compound & space group & case & theory & remark & result \\
\hline
AuInSTe & No. 9 & - & HSE06 & - & theoretical band-gap energy 2.72 eV \\
CdHgSTe & No. 8 & +3.6% shear strain between [010] and [001] & HSE12 & - & theoretical minimum vertical band gap 0.904 eV; E$_{strained}$ − E$_{unstrained}$ 2.246 meV/atom; tangential stress 0.666 GPa \\
NiCuSn$_4$ & No. 123 & - & LDA & without LO-TO splitting & maximum zone-center phonon frequency (no LO-TO splitting) 177 cm^-1 \\
Ga$_4$P$_2$AsSb & No. 156 & - & PET-OMat-S (machine-learned potential) & without LO-TO splitting & maximum zone-center phonon frequency (no LO-TO splitting) 338 cm^-1 \\